bare Cu(111) vs. hydroxylated m-ZrO2(-111), σ(μ-OH) = 4.5 nm⁻², initial uptake of methoxo(methyl)bis(methylcyclopentadienyl)hafnium with no inhibitor, precursor at 10 Pa by transition-state theory on rev-vdW-DF2//r²SCAN+rVV10 (no better than guessing on published processes) (remark: this method missed its lab check on sticking probabilities; first steps on ideal surfaces, not a film's selectivity; the limits are for a further step that takes 1 s or no time; this approach missed its lab check on selectivity; uptake on Cu(111) may be too high) → lower limit of log10 of the uptake rate on Cu(111) over that on ZrO2 (150 °C) -11.1, lower limit of log10 of the uptake rate on Cu(111) over that on ZrO2 (250 °C) -8.9, lower limit of log10 of the uptake rate on Cu(111) over that on ZrO2 (350 °C) -7.3, upper limit of log10 of the uptake rate on Cu(111) over that on ZrO2 (150 °C) -2.8, upper limit of log10 of the uptake rate on Cu(111) over that on ZrO2 (250 °C) -2.2, upper limit of log10 of the uptake rate on Cu(111) over that on ZrO2 (350 °C) -1.7